Calculations on CuInW2O8 (P2) with PBEsol yield a lattice constant a of 4.787 Å, a lattice constant b of 5.800 Å, a lattice constant c of 4.997 Å, a density of 8.069 g/cm³, a mean distance to the nearest neighbour of 1.902 Å and a β of the conventional cell of 91.24 °. Calculations on orthorhombic Sc3AlN4 (Pmmm, #47) (-0.75% biaxial strain in the (100) plane) with r2SCAN yield a lattice constant a of 3.117 Å, a lattice constant b of 4.418 Å, a lattice constant c of 6.166 Å, a density of 4.261 g/cm³, a mean distance to the nearest neighbour of 2.160 Å and a shortest distance from N to its first shell of neighbours of 2.121 Å.